Simulation summary

[HSE06 + one-dimensional multiphonon theory] wurtzite aluminum nitride, Zn-on-Al substitution next to a missing N atom, net spin moment: 0 μB for charge +2, 1 μB for charge +1 (remark: such values missed their lab check badly, and real capture can be far faster): direct multiphonon capture cross-section at 300 K (hole capture at charge +1) = 1.7e-18 cm², direct multiphonon capture cross-section at 150 K (hole capture at charge +1) = 2e-19 cm², direct multiphonon capture cross-section at 450 K (hole capture at charge +1) = 4.4e-18 cm², direct multiphonon capture coefficient at 300 K (hole capture at charge +1) = 1.6e-11 cm³/s, activation energy of the capture cross-section near 300 K (hole capture at charge +1) = 0.07 eV
[HSE06 + one-dimensional multiphonon theory] α-quartz silica, P-on-Si substitution next to a P-on-Si substitution, total spin moment of 1 μB in the -1 charge state and 0 μB in the -2 charge state, with a metastable structure in the -1 charge state (remark: one charge is never the lowest (negative U); one vibration describes it poorly; the repulsion is overstated; such values missed their lab check badly, and real capture can be far faster): direct multiphonon capture cross-section at 300 K (electron capture at charge -1) = 2.5e-19 cm², direct multiphonon capture cross-section at 150 K (electron capture at charge -1) = 9.9e-21 cm², direct multiphonon capture cross-section at 450 K (electron capture at charge -1) = 1.1e-18 cm², direct multiphonon capture coefficient at 300 K (electron capture at charge -1) = 4.2e-12 cm³/s, activation energy of the capture cross-section near 300 K (electron capture at charge -1) = 0.10 eV
[HISS + one-dimensional multiphonon theory with HSE06 coupling] zinc-blende indium phosphide, Na-on-In substitution, net spin moment: 1 μB for charge -1, 0 μB for charge -2 (remark: such values missed their lab check badly, and real capture can be far faster): direct multiphonon capture cross-section at 300 K (electron capture at charge -1) = 1.4e-21 cm²
[r²SCAN + one-dimensional multiphonon theory with HSE06 coupling] m-hafnium oxide, Ca-on-Hf substitution next to a missing O atom, 3-fold Hf-coordinated O site, mean distance 2.08 Å, total magnetic moment 1 μB for q = -1 and 0 μB for q = -2, metastable configuration for q = -2 (remark: such values missed their lab check badly, and real capture can be far faster): direct multiphonon capture cross-section at 300 K (electron capture at charge -1) = 9.2e-19 cm²
[HISS + one-dimensional multiphonon theory with HSE06 coupling] bixbyite indium oxide (space group Ia-3), Au-on-In substitution, 6-fold O-coordinated In site, mean distance 2.18 Å, total magnetic moment 1 μB for q = +1 and 0 μB for q = 0, metastable configuration for q = 0 (remark: one charge is never the lowest (negative U); the host also self-traps holes; such values missed their lab check badly, and real capture can be far faster): direct multiphonon capture cross-section at 300 K (hole capture at charge 0) = 1.1e-16 cm²
[HISS + one-dimensional multiphonon theory with HSE06 coupling] wurtzite zinc oxide, As-on-O substitution, net spin moment: 0 μB for charge +3, 1 μB for charge +2 (remark: it has rearranged away from the named sites; the same atoms are lower as another defect; a lower electronic state was found; one charge is never the lowest (negative U); one vibration describes it poorly; from an extrapolated curve; other routes probably dominate; near or past the s-wave limit, so it only shows fast capture; such values missed their lab check badly, and real capture can be far faster): direct multiphonon capture cross-section at 300 K (electron capture at charge +3) = 6.5e-14 cm²
[r²SCAN + one-dimensional multiphonon theory with HSE06 coupling] θ-alumina (space group C2/m), missing O atom, 3-fold Al-coordinated O site, mean distance 1.83 Å, total magnetic moment 1 μB for q = +1 and 0 μB for q = 0, metastable configuration for q = 0 (remark: one charge is never the lowest (negative U); such values missed their lab check badly, and real capture can be far faster): direct multiphonon capture cross-section at 300 K (hole capture at charge 0) = 1.4e-16 cm²
[DD-r²SCAN + one-dimensional multiphonon theory with HSE06 coupling] diamond cubic silicon (space group Fd-3m), substitutional Sn dopant next to a substitutional Zn dopant, net spin moment: 1 μB for charge -1, 0 μB for charge -2 (remark: such values missed their lab check badly, and real capture can be far faster): direct multiphonon capture cross-section at 300 K (electron capture at charge -1) = 1.3e-17 cm²
[r²SCAN + one-dimensional multiphonon theory with HSE06 coupling] HfZrO4 (space group Pc), N on O's site, on the O site with 1 Hf + 2 Zr neighbours at a mean 2.11 Å, net spin 0 μB at charge +3 and 1 μB at charge +2, in a metastable form at charge +2 (remark: it has rearranged away from the named sites; the carrier changes its orbital on the way; one vibration describes it poorly; the host also self-traps holes; such values missed their lab check badly, and real capture can be far faster): direct multiphonon capture cross-section at 300 K (hole capture at charge +2) = 1e-23 cm²
[HSE06 + one-dimensional multiphonon theory] IGZO (space group P2/m), Si-on-Ga substitution next to a missing Ga atom, cation-ordered structure, total magnetic moment 1 μB for q = -1 and 0 μB for q = -2, metastable configuration at q = -1 (remark: one charge is never the lowest (negative U); from an extrapolated curve; near or past the s-wave limit, so it only shows fast capture; depends on where the coupling is taken; such values missed their lab check badly, and real capture can be far faster): direct multiphonon capture cross-section at 300 K (hole capture at charge -2) = 1.7e-14 cm², direct multiphonon capture cross-section at 150 K (hole capture at charge -2) = 1.8e-14 cm², direct multiphonon capture cross-section at 450 K (hole capture at charge -2) = 2.2e-14 cm², direct multiphonon capture coefficient at 300 K (hole capture at charge -2) = 1.4e-07 cm³/s, activation energy of the capture cross-section near 300 K (hole capture at charge -2) = 0.01 eV
[DD-r²SCAN + one-dimensional multiphonon theory with HSE06 coupling] β-silicon nitride, C-on-Si substitution next to a C-on-Si substitution, total spin moment of 1 μB in the +1 charge state and 0 μB in the 0 charge state, with a metastable structure in the +1 charge state (remark: the pair isn't bound at some charges; from an extrapolated curve; such values missed their lab check badly, and real capture can be far faster): direct multiphonon capture cross-section at 300 K (hole capture at charge 0) = 9.6e-15 cm²
[HSE06 + one-dimensional multiphonon theory] β-gallium oxide, N-on-O substitution next to H at an interstitial site, 3-fold Ga-coordinated O site, mean distance 1.87 Å, total magnetic moment 1 μB for q = +1 and 0 μB for q = 0, metastable configuration for q = 0 (remark: one charge is never the lowest (negative U); other routes probably dominate; such values missed their lab check badly, and real capture can be far faster): direct multiphonon capture cross-section at 300 K (electron capture at charge +1) = 3e-17 cm², direct multiphonon capture cross-section at 150 K (electron capture at charge +1) = 4.6e-17 cm², direct multiphonon capture cross-section at 450 K (electron capture at charge +1) = 2.5e-17 cm², direct multiphonon capture coefficient at 300 K (electron capture at charge +1) = 6.7e-10 cm³/s, activation energy of the capture cross-section near 300 K (electron capture at charge +1) = -0.01 eV
[r²SCAN + one-dimensional multiphonon theory with HSE06 coupling] wurtzite gallium nitride, Sc-on-Ga substitution next to a native N interstitial, net spin moment: 2 μB for charge +1, 1 μB for charge 0 (remark: from an extrapolated curve; other routes probably dominate; depends on where the coupling is taken; such values missed their lab check badly, and real capture can be far faster): direct multiphonon capture cross-section at 300 K (electron capture at charge +1) = 4.8e-15 cm²
[DD-r²SCAN + one-dimensional multiphonon theory with HSE06 coupling] 4H-SiC (space group P63mc), Mg on Si's site next to Mg on Si's site, on the hexagonal site of Si and the quasi-cubic site of Si, net spin 2 μB at charge 0 and 3 μB at charge -1, in a metastable form at charge 0 (remark: may be a broken-symmetry spin state; the spin is unsure; from an extrapolated curve; near or past the s-wave limit, so it only shows fast capture; such values missed their lab check badly, and real capture can be far faster): direct multiphonon capture cross-section at 300 K (hole capture at charge -1) = 3.6e-14 cm²
[HISS + one-dimensional multiphonon theory with HSE06 coupling] rhombohedral lanthanum aluminate, Sn-on-Al substitution, net spin moment: 1 μB for charge 0, 0 μB for charge -1 (remark: one charge is never the lowest (negative U); such values missed their lab check badly, and real capture can be far faster): direct multiphonon capture cross-section at 300 K (electron capture at charge 0) = 5.2e-16 cm²
[HISS + one-dimensional multiphonon theory with HSE06 coupling] tetragonal strontium titanate (space group I4/mcm), Ru-on-Ti substitution, net spin moment: 2 μB for charge +2, 3 μB for charge +1 (remark: the carrier changes its orbital on the way; depends on the cell's size; may include a distortion of the host itself; such values missed their lab check badly, and real capture can be far faster): direct multiphonon capture cross-section at 300 K (hole capture at charge +1) = 4e-17 cm²
[r²SCAN + one-dimensional multiphonon theory with HSE06 coupling] zinc-blende gallium arsenide (space group F-43m), Zn-on-Ga substitution next to a missing As atom, net spin moment: 0 μB for charge +2, 1 μB for charge +1 (remark: one charge is never the lowest (negative U); such values missed their lab check badly, and real capture can be far faster): direct multiphonon capture cross-section at 300 K (hole capture at charge +1) = 1.2e-16 cm²
[DD-r²SCAN + one-dimensional multiphonon theory with HSE06 coupling] zinc-blende boron nitride, Zn-on-B substitution, net spin moment: 2 μB for charge +1, 1 μB for charge 0 (remark: from an extrapolated curve; such values missed their lab check badly, and real capture can be far faster): direct multiphonon capture cross-section at 300 K (hole capture at charge 0) = 1.9e-14 cm²
[DD-r²SCAN + one-dimensional multiphonon theory with HSE06 coupling] alpha-germanium, substitutional Bi dopant next to a substitutional P dopant, net spin moment: 0 μB for charge +2, 1 μB for charge +1 (remark: one charge is never the lowest (negative U); the pair isn't bound at some charges; from an extrapolated curve; other routes probably dominate; such values missed their lab check badly, and real capture can be far faster): direct multiphonon capture cross-section at 300 K (electron capture at charge +2) = 9.8e-16 cm²
[DD-r²SCAN + one-dimensional multiphonon theory with HSE06 coupling] monoclinic zirconia (space group P2₁/c), C at an interstitial site, total spin moment of 1 μB in the +3 charge state and 0 μB in the +2 charge state, with a metastable structure in the +3 charge state (remark: one charge is never the lowest (negative U); the host also self-traps holes; from an extrapolated curve; the repulsion is overstated; such values missed their lab check badly, and real capture can be far faster): direct multiphonon capture cross-section at 300 K (hole capture at charge +2) = 6.2e-19 cm²
[HSE06 + one-dimensional multiphonon theory] A-type lanthanum oxide, Ti-on-La substitution, net spin moment: 0 μB for charge -1, 1 μB for charge -2 (remark: the spin is unsure; a lower electronic state was found; such values missed their lab check badly, and real capture can be far faster): direct multiphonon capture cross-section at 300 K (electron capture at charge -1) = 5.1e-18 cm², direct multiphonon capture cross-section at 150 K (electron capture at charge -1) = 5.8e-19 cm², direct multiphonon capture cross-section at 450 K (electron capture at charge -1) = 1.4e-17 cm², direct multiphonon capture coefficient at 300 K (electron capture at charge -1) = 5.8e-11 cm³/s, activation energy of the capture cross-section near 300 K (electron capture at charge -1) = 0.07 eV
[DD-r²SCAN + one-dimensional multiphonon theory with HSE06 coupling] rutile tin dioxide, Ni-on-Sn substitution, net spin moment: 3 μB for charge -1, 2 μB for charge -2 (remark: the spin is unsure; other routes probably dominate; such values missed their lab check badly, and real capture can be far faster): direct multiphonon capture cross-section at 300 K (electron capture at charge -1) = 2.2e-22 cm², direct multiphonon capture cross-section at 300 K (hole capture at charge -2) = 9e-20 cm²
[DD-r²SCAN + one-dimensional multiphonon theory with HSE06 coupling] rutile (titanium dioxide), Cr-on-Ti substitution, net spin moment: 2 μB for charge 0, 3 μB for charge -1 (remark: depends on the cell's size; depends on where the coupling is taken; such values missed their lab check badly, and real capture can be far faster): direct multiphonon capture cross-section at 300 K (electron capture at charge 0) = 5.2e-20 cm²
[HSE06 + one-dimensional multiphonon theory] rutile germanium dioxide, missing Ge atom, net spin moment: 2 μB for charge -2, 1 μB for charge -3 (remark: the carrier changes its orbital on the way; from an extrapolated curve; such values missed their lab check badly, and real capture can be far faster): direct multiphonon capture cross-section at 300 K (electron capture at charge -2) = 1.9e-19 cm², direct multiphonon capture cross-section at 150 K (electron capture at charge -2) = 3e-20 cm², direct multiphonon capture cross-section at 450 K (electron capture at charge -2) = 4.6e-19 cm², direct multiphonon capture coefficient at 300 K (electron capture at charge -2) = 4.3e-12 cm³/s, activation energy of the capture cross-section near 300 K (electron capture at charge -2) = 0.06 eV